Computed values

LiTi2N3 (space group Cmcm, No. 63) was studied in r2SCAN meta-GGA, where its volume equals 11.1 Å³/atom. Within r2SCAN meta-GGA, Li2PdAg (space group Fm-3m, No. 225) is found to have a volume of 14.0 Å³/atom. LiAsTe2 (space group R-3, No. 148) was studied in r2SCAN meta-GGA, where its volume equals 30.3 Å³/atom. Within r2SCAN meta-GGA, VFeAl4 (space group P4/mmm, No. 123) is found to have a volume of 13.8 Å³/atom.